Crystal & Space group & Theory & Result \\
\hline
Pd$_8$PtAl$_2$ & C2/m & DFT-r2SCAN & number of electrons in occupied 4d states per Pd atom 9.3; band center ε_4d − E$_F$ of occupied Pd states -2.80 eV; number of electrons in occupied 5d states per Pt atom 9.0; band center ε_5d − E$_F$ of occupied Pt states -2.70 eV; number of electrons in occupied 3p states per Al atom 2.0; band center ε_3p − E$_F$ of occupied Al states -4.01 eV \\
HfVCo & Amm2 & DFT-r2SCAN & bulk elastic modulus 161 GPa \\